[transition-state theory on optB88-vdW//r2SCAN+rVV10] aminated monoclinic HfO2(001) with 3.8 × 10¹⁴ cm⁻² bridging NH2 and 3.8 × 10¹⁴ cm⁻² bridging OH, reaction N-H* + HfCl4 → N-HfCl3* + HCl at a full inhibitor layer of butanethiol (bound by BuSH + NH2* → C4H9S* + NH3; 3.8 per nm²), less one molecule per cell,, surface cell area 1.06 nm², p = 10 Pa (remark: not checked against measurements; an unconfirmed saddle; the slab has a lower form; with estimated vibrations): log₁₀ of the net reaction rate per surface site (s⁻¹) at 150 °C, side reactions ignored = -12.0, log₁₀ of the net reaction rate per surface site (s⁻¹) at 250 °C, side reactions ignored = -7.2, log₁₀ of the net reaction rate per surface site (s⁻¹) at 350 °C, side reactions ignored = -4.0